DFT results

| formula | case | functional | remark | result |
|---|---|---|---|---|
| 6.25 cat% Sr-doped polar orthorhombic ZrO2 (Pca21) with charge-compensating vacancies on 3.12% of the oxygen sites and dopants sequentially filling neighboring cation layers perpendicular to the c axis | stress-free, Zr30Sr2O62 cell, single domain, axis 1 the long one and 3 along the polarization as counted from fluorite | r2SCAN+rVV10 | not checked against measurements | piezoelectric coefficient d31 1.7 pm/V; piezoelectric coefficient d32 -8.4 pm/V; piezoelectric coefficient d15 -0.9 pm/V; piezoelectric coefficient d24 8.7 pm/V |
| HfO2 in the polar orthorhombic Pca2_1 structure with La replacing 12.5% and Ti replacing 6.25% of the cations, charge-balanced by vacancies on 3.12% of the O sites | stress-free, one quasi-random Hf26La4Ti2O62 cell, single domain, axis 1 the long one and 3 along the polarization as counted from fluorite | DFT-HSE06 | not checked against measurements; the polar phase is strongly distorted; uncertain, as one strain is very soft | piezoelectric coefficient d31 -5.6 pm/V; piezoelectric coefficient d32 1.4 pm/V; piezoelectric coefficient d15 -15.6 pm/V; piezoelectric coefficient d24 3.8 pm/V |
| wurtzite GaN with Ca on 33.3% of the cation sites and Ta on 16.7% of the cation sites | stress-free, one quasi-random Ga24Ca16Ta8N48 cell, single domain | DFT-HSE06 | the same calculation in r2SCAN+rVV10 missed its lab check; uncertain, as one strain is very soft | piezoelectric coefficient d31 -2.2 pm/V; piezoelectric coefficient d15 -4.4 pm/V |
| polar orthorhombic (Pca21) ZrO2 with Yb on 18.8% of the cation sites and compensating vacancies on 4.69% of the O sites | stress-free, one quasi-random Zr26Yb6O61 cell, single domain, axis 1 the long one and 3 along the polarization as counted from fluorite | DFT-PBEsol | not checked against measurements; the polar phase is strongly distorted | piezoelectric coefficient d31 4.1 pm/V; piezoelectric coefficient d32 -3.6 pm/V; piezoelectric coefficient d15 3.8 pm/V; piezoelectric coefficient d24 9.9 pm/V |
| Pca2₁ ZrO2 with 18.8% Lu on cation sites, compensated by vacancies on 4.69% of O sites | stress-free, one quasi-random Zr26Lu6O61 cell, single domain, axis 1 the long one and 3 along the polarization as counted from fluorite | DFT-r2SCAN | not checked against measurements; the polar phase is strongly distorted | piezoelectric coefficient d31 2.6 pm/V; piezoelectric coefficient d32 -3.5 pm/V; piezoelectric coefficient d15 2.6 pm/V; piezoelectric coefficient d24 9.5 pm/V |
| polar orthorhombic (Pca21) Hf0.25Zr0.75O2 with Gd on 12.5% of the cation sites and compensating vacancies on 3.12% of the O sites | stress-free, one quasi-random Zr21Hf7Gd4O62 cell, single domain, axis 1 the long one and 3 along the polarization as counted from fluorite | DFT-HSE06 | not checked against measurements; the polar phase is strongly distorted; a more distorted form of the stress-free polar phase is lower; uncertain, as one strain is very soft; linear only in small strains | piezoelectric coefficient d31 -4.6 pm/V; piezoelectric coefficient d32 -2.7 pm/V; piezoelectric coefficient d15 -0.8 pm/V; piezoelectric coefficient d24 16.9 pm/V |
| columnar-ordered Sc-substituted wurtzite AlN (Sc on 50% of cation sites, filled columns parallel to the c axis) | stress-free, Al24Sc24N48 cell, single domain | DFT-HSE06 | uncertain, as one strain is very soft | piezoelectric coefficient d31 -28.3 pm/V; piezoelectric coefficient d15 -1.3 pm/V |
| Pca2₁ ZrO2 with Y on 9.38% and V on 9.38% of the cation sites | stress-free, one quasi-random Zr26Y3V3O64 cell, single domain, axis 1 the long one and 3 along the polarization as counted from fluorite | DFT-HSE06 | not checked against measurements; the polar phase is strongly distorted; uncertain, as one strain is very soft | piezoelectric coefficient d31 -13.9 pm/V; piezoelectric coefficient d32 -4.9 pm/V; piezoelectric coefficient d15 -75.1 pm/V; piezoelectric coefficient d24 15.4 pm/V |